Calculated properties

Pd$_5$SnSe$_2$ in I4/mmm, +3% biaxial strain in (001), no Poisson relaxation by r2SCAN+D3(BJ) → average nearest-neighbor distance 2.577 Å, shortest Pd–neighbor distance in the first coordination shell 2.501 Å, longest Pd–neighbour distance in the first coordination sphere 2.899 Å
TiPtPdZn in I$\bar{4}$m2, same cell size and shape as ScPtPdZn by LDA → density of states within about 0.2 eV of the Fermi energy 0.752 states/eV per atom, average v$_F$ 1.970 10⁵ m/s
PSI in P3m1 by HSE06+D3 → V/N 24.5 Å³/atom
Rh$_2$Ir in Immm by PBEsol → formation energy per atom -0.03 eV atom⁻¹